Simulation summary

* Cu3SbS4 (space group Pmn21, no. 31), Li on the Cu site (Li_{Cu}) (site 1 of 2), site fraction 1/12: BEEF-vdW (remark: doubtful: it includes the strain energy of another functional's geometry) substitution energy -1.8 eV